Calculated properties

Task: estimate the B2GP-PLYP-D3(BJ)//ωB97X-D3(BJ) result for the gas-phase DI process e⁻ + InOBr → InO⁺ (weakly associated fragments) + Br + 2e⁻ (remark: not checked against measurements).
Answer: thermochemical threshold at 0 K 11.67 eV

Q: What does CCSD(T)//ωB97X-D3(BJ) give for the gas-phase dissociative electron attachment e⁻ + CF2=CFCH=CH2 → CH2CCFCF2 + H⁻ (parent molecule: 1,1,2-trifluoro-1,3-butadiene) (remark: not checked against measurements)?
A: The thermochemical threshold at 0 K is 3.82 eV.

Task: estimate the PBE0-D3(BJ)//ωB97X-D3(BJ) result for the gas-phase dissociative electron attachment e⁻ + MoO2MeCl → MoO2Cl + CH3⁻ (remark: not checked against measurements).
Answer: thermochemical threshold at 0 K 3.02 eV

Q: What does B2GP-PLYP-D3(BJ)//ωB97X-D3(BJ) give for the gas-phase dissociative electron attachment e⁻ + SiMe2(SiH3) → SiMe2 + SiH3⁻ (remark: not checked against measurements)?
A: The thermochemical threshold at 0 K is 1.07 eV.

Task: estimate the CCSD(T)//ωB97X-D3(BJ) result for gas-phase negative ion formation via e⁻ + Si(GeH3)F3 → Si(GeH3)F2⁻ + F (remark: not checked against measurements).
Answer: thermochemical threshold at 0 K 4.77 eV

Q: What does B2GP-PLYP-D3(BJ)//ωB97X-D3(BJ) give for the gas-phase ion-pair formation e⁻ + NbO(OMe)3 → NbO(OMe)2⁺ + OCH3⁻ + e⁻ (remark: not checked against measurements)?
A: The thermochemical threshold at 0 K is 10.16 eV.

Q: What does B2GP-PLYP-D3(BJ)//ωB97X-D3(BJ) give for the gas-phase dissociative electron attachment e⁻ + AlEt2 → AlEt + C2H5⁻ (remark: not checked against measurements)?
A: The thermochemical threshold at 0 K is 1.98 eV.

Task: estimate the CCSD(T)//ωB97X-D3(BJ) result for the gas-phase dissociative ionization e⁻ + EtPO3H2 → PO(OH)2 + C2H5⁺ + 2 e⁻ (parent molecule: ethylphosphonic acid) (remark: not checked against measurements).
Answer: thermochemical threshold at 0 K 12.00 eV

Q: What does ωB97M-V//ωB97X-D3(BJ) give for electron ionization of gaseous B(NH2)3 with neutral loss of B(NH2)2 to leave NH2⁺ and 2 free electrons (remark: not checked against measurements)?
A: The thermochemical threshold at 0 K is 16.53 eV.

Task: estimate the PBE0-D3(BJ)//ωB97X-D3(BJ) result for the gas-phase dissociative electron attachment e⁻ + BCl2(NMe3) → BCl(NMe3) + Cl⁻ (remark: not checked against measurements).
Answer: thermochemical threshold at 0 K 1.09 eV

Task: estimate the B2GP-PLYP-D3(BJ)//ωB97X-D3(BJ) result for the gas-phase dissociative ionization e⁻ + ZnH(tBu) → Zn(tBu) + H⁺ + 2 e⁻ (remark: not checked against measurements).
Answer: thermochemical threshold at 0 K 16.65 eV

Q: What does r²SCAN-D4//ωB97X-D3(BJ) give for dissociative attachment of an electron to an isolated Al(OAc) molecule yielding OAc⁻ and atomic Al (remark: not checked against measurements)?
A: The thermochemical threshold at 0 K is 2.11 eV.

Q: What does PBE0-D3(BJ)//ωB97X-D3(BJ) give for the gas-phase dissociative ionization e⁻ + SiMe2Ph → SiMe2⁺ + Ph + 2 e⁻ (remark: not checked against measurements)?
A: The thermochemical threshold at 0 K is 10.88 eV.

Q: What does PBE0-D3(BJ)//ωB97X-D3(BJ) give for the gas-phase EI fragmentation CClBrI + e⁻ → [CClI]⁺ + Br + 2e⁻ (remark: not checked against measurements)?
A: The thermochemical threshold at 0 K is 10.99 eV.

Q: What does r²SCAN-D4//ωB97X-D3(BJ) give for the gas-phase reaction e + SiH3OO → SiH3O⁺ + O + 2e with rearrangement of the fragment ion (parent molecule: silylperoxyl radical) (remark: not checked against measurements)?
A: The thermochemical threshold at 0 K is 9.10 eV.

Task: estimate the ωB97M-V//ωB97X-D3(BJ) result for dissociative electron attachment to gas-phase SnCl3(NCO) forming NCO⁻ and SnCl3 (remark: not checked against measurements).
Answer: thermochemical threshold at 0 K -0.01 eV

Q: What does r²SCAN-D4//ωB97X-D3(BJ) give for the gas-phase ion-pair formation e⁻ + RhH(PF3) → RhH⁺ + PF3⁻ + e⁻ (remark: not checked against measurements)?
A: The thermochemical threshold at 0 K is 11.12 eV.

Q: What does B2GP-PLYP-D3(BJ)//ωB97X-D3(BJ) give for the gas-phase ion-pair formation e⁻ + Al(allyl)2 → Al(allyl)⁺ (rearranged) + allyl⁻ + e⁻ (remark: not checked against measurements)?
A: The thermochemical threshold at 0 K is 8.21 eV.

Task: estimate the PBE0-D3(BJ)//ωB97X-D3(BJ) result for the gas-phase dissociative ionization e⁻ + Ga(EtCp)Me → Ga(EtCp)⁺ + CH3 + 2 e⁻ (remark: not checked against measurements).
Answer: thermochemical threshold at 0 K 8.08 eV

Task: estimate the B2GP-PLYP-D3(BJ)//ωB97X-D3(BJ) result for gas-phase negative ion formation via e⁻ + TiH2Cl → TiH2⁻ + Cl (remark: not checked against measurements; a ground state's spin is unsure).
Answer: thermochemical threshold at 0 K 4.20 eV

Q: What does CCSD(T)//ωB97X-D3(BJ) give for the gas-phase dissociative ionization e⁻ + AlCl(OEt) → AlCl + OEt⁺ (rearranged) + 2 e⁻ (remark: not checked against measurements)?
A: The thermochemical threshold at 0 K is 9.16 eV.

Task: estimate the ωB97M-V//ωB97X-D3(BJ) result for the gas-phase ion-pair formation e⁻ + Cu(thd) → Cu⁺ + thd⁻ + e⁻ (thd: 2,2,6,6-tetramethyl-3,5-heptanedionato) (remark: not checked against measurements).
Answer: thermochemical threshold at 0 K 8.35 eV

Task: estimate the r²SCAN-D4//ωB97X-D3(BJ) result for the gas-phase dissociative electron attachment e⁻ + GeMe3(OMe) → GeMe3 + OCH3⁻ (remark: not checked against measurements).
Answer: thermochemical threshold at 0 K 2.36 eV

Q: What does B2GP-PLYP-D3(BJ)//ωB97X-D3(BJ) give for the reaction SiF(OSiH3)(g) + e⁻ → Si(OSiH3)(g) + F⁻(g) (remark: not checked against measurements)?
A: The thermochemical threshold at 0 K is 3.14 eV.